First-principles data

Zr₅Si₃B (space group P6₃/mcm) by DFT-r2SCAN → crystal density 5.80 g/cm³, energy relative to competing phases 79 meV per atom, crystal binding energy relative to isolated atoms 6.28 eV per atom, electronic DOS g(EF) 0.61 per eV per atom
Sb₃AsTe₆ (space group P2₁/m) by r2SCAN+D4 → crystal density 5.90 g/cm³, energy relative to competing phases 39 meV per atom
Y2HfN3 (space group P-3m1) by DFT-r2SCAN → crystal density 8.21 g/cm³, energy relative to competing phases 9 meV per atom, crystal binding energy relative to isolated atoms 6.80 eV per atom, electronic DOS g(EF) 0.18 per eV per atom
Lu₂O₂S (space group P3̄m1) by DFT-r2SCAN → crystal density 8.95 g/cm³, energy relative to competing phases -96 meV per atom, crystal binding energy relative to isolated atoms 6.92 eV per atom [measured: density 8.9 g/cm³]